DFT results

At the r²SCAN level, DyAlO3 (space group Pnma) (remark: 4f moments left out) shows a magnetic moment per atom of 0.0 Bohr magnetons per atom. According to r2SCAN+rVV10, Sb2S (space group P21/m) has a magnetic moment per atom of 0.0 Bohr magnetons per atom. According to r²SCAN, MnRhSi (space group Pnma) has a magnetic moment per atom of 1.3 Bohr magnetons per atom. At the r²SCAN level, vanadium iridium carbide (V₂IrC) (space group #194) shows a magnetic moment per atom of 0.0 Bohr magnetons per atom. According to GGA-PBEsol, Ti₂GeN (space group #194) has a magnetic moment per atom of 0.0 Bohr magnetons per atom. According to r²SCAN, TiAg20Au15 (space group Pmm2) (remark: the magnetic order is undecided) has a magnetic moment per atom of 0.0 Bohr magnetons per atom. At the r2SCAN+U level, Zn₄Cr₃W(P₂O₇)₄ (space group #1) (remark: the magnetic order is undecided) shows a magnetic moment per atom of 0.2 Bohr magnetons per atom. At the r²SCAN level, LaRh3Sb2 (space group C2/m) shows a magnetic moment per atom of 0.0 Bohr magnetons per atom. At the r²SCAN level, iron telluride (Fe₃Te₄) (space group #148) shows a magnetic moment per atom of 1.0 Bohr magnetons per atom. At the r²SCAN level, silver phosphide (Ag₃P₁₁) (space group #8) shows a magnetic moment per atom of 0.0 Bohr magnetons per atom. According to r²SCAN, cobalt indium nitride (Co₇InN₂) (space group #225) has a magnetic moment per atom of 1.0 Bohr magnetons per atom. At the HSE06 level, magnesium beryllium telluride (MgBeTe₂) (space group #122) shows a magnetic moment per atom of 0.0 Bohr magnetons per atom. At the r²SCAN level, Cu₂ZrSe₂S (space group #12) shows a magnetic moment per atom of 0.0 Bohr magnetons per atom. At the r2SCANh level, mercury zinc vanadium oxide (Hg₈Zn₇VO₁₆) (space group #12) shows a magnetic moment per atom of 0.0 Bohr magnetons per atom. According to r2SCAN+U+rVV10, nickel chromium oxide (Ni₇CrO₁₆) (space group #164) (remark: the magnetic order is undecided) has a magnetic moment per atom of 0.1 Bohr magnetons per atom. At the r2SCAN+rVV10 level, La3Zn11 (space group Immm) shows a magnetic moment per atom of 0.0 Bohr magnetons per atom.